Calculated properties

We ran PBEsol on HSE06 geometries on Rh_Ga in α-GaN (charge 0, spin 1, about C3v symmetry, nucleus: Rh with 4 N at 1.99 to 2.07 Å, part of the defect and with the most spin) (remark: transition-metal guests' couplings missed their lab check; the orbital term is left out, and may be large) and found that its ¹⁰³Rh isotropic hyperfine coupling constant A_iso is 21.9 MHz and its anisotropic ¹⁰³Rh hyperfine constant b (A∥ = a + 2b) is 14.9 MHz. We ran DD-PBE0 on HSE06 geometries on Rh_Ti in rutile TiO2 (charge +2, spin 3/2, about C2 symmetry, nucleus: Rh with 6 O at 1.82 to 1.97 Å, part of the defect and with the most spin) (remark: transition-metal guests' couplings missed their lab check; the ground state is unsure; the orbital term is left out, and may be large) and found that its ¹⁰³Rh isotropic hyperfine coupling constant A_iso is 28.2 MHz and its anisotropic ¹⁰³Rh hyperfine constant b (A∥ = a + 2b) is 1.43 MHz. We ran hybrid DFT (HSE06) on Rh_Al in α-Al2O3 (charge -1, spin 1/2, about C1 symmetry, nucleus: Rh with 6 O at 2.03 to 2.21 Å, part of the defect and with the most spin) (remark: transition-metal guests' couplings missed their lab check; the orbital term is left out, and may be large) and found that its ¹⁰³Rh isotropic hyperfine coupling constant A_iso is 50.9 MHz and its anisotropic ¹⁰³Rh hyperfine constant b (A∥ = a + 2b) is -27.2 MHz.